First-principles data

Task: estimate the BLYP result for neutral antisite Sn on the Hf sublattice (13-fold site) in hexagonal Hf6RhSn2 (P-62m) (27-atom cell, from the pure elements) (remark: doubtful: it includes the strain energy of another functional's geometry).
Answer: energy of formation 1.54 eV

Task: estimate the hybrid DFT (HSE06) result for neutral antisite Ir on the Ni sublattice in tetragonal Ir2RhNiAl4 (P4mm) (32-atom cell, from the pure elements) (remark: doubtful: it includes the strain energy of another functional's geometry).
Answer: energy of formation -0.85 eV

Q: What does r2SCAN+SOC give for neutral antisite Zr on the Zn sublattice in tetragonal Zr2PdZn2 (P4/mbm) (30-atom cell, from the pure elements) (remark: doubtful: it includes the strain energy of another functional's geometry)?
A: The energy of formation is 1.36 eV.

Task: estimate the DFT (r2SCAN) result for a neutral Ba self-interstitial in tetragonal Ba3Ge2Te6 (I4/mmm) (33-atom cell, from the pure elements).
Answer: energy of formation -2.35 eV

Q: What does PET-OMat-S+D3(BJ) (machine-learned potential) give for a neutral Sr vacancy (5-fold site) in Sr2CdAs2 (Cmc21) (30-atom cell, from the pure elements)?
A: The energy of formation is 4.48 eV.

Task: estimate the DFT (r2SCAN) result for a neutral Se vacancy (next to 1 Sn and 2 Ti) in a sheet of ZrTi2SnSe8 (24-atom cell, from the pure elements).
Answer: energy of formation 0.94 eV

Task: estimate the DFT-PBEsol result for neutral antisite Te on the S sublattice (site 2 of 3) in monoclinic Pb2Cd2S3Te (Pm) (32-atom cell, from the pure elements).
Answer: energy of formation 0.66 eV

Q: What does r2SCAN+D3(BJ)-ATM give for a neutral Ga self-interstitial in orthorhombic In3GaAs4 (Pmm2) (32-atom cell, from the pure elements)?
A: The energy of formation is 2.67 eV.

Q: What does hybrid DFT (HSE06) give for a neutral Li interstitial defect in monoclinic Ba2HfSe4 (P2_1/m) (28-atom cell, from the pure elements) (remark: doubtful: it includes the strain energy of another functional's geometry)?
A: The energy of formation is -0.08 eV.

Task: estimate the PET-OMAD-S (machine-learned potential) result for neutral antisite Sc on the Hf sublattice (site 2 of 3) in rhombohedral Sc3Hf5N8 (R-3m) (32-atom cell, from the pure elements).
Answer: energy of formation -0.51 eV

Q: What does hybrid DFT (HSE06) give for a neutral Si vacancy in MgScAu2Si2 (P-6m2) (24-atom cell, from the pure elements) (remark: doubtful: it includes the strain energy of another functional's geometry)?
A: The energy of formation is 1.88 eV.

Q: What does LAK give for a neutral Sc self-interstitial in trigonal AcScTeO6 (P312) (27-atom cell, from the pure elements) (remark: doubtful: it includes the strain energy of another functional's geometry)?
A: The energy of formation is -1.51 eV.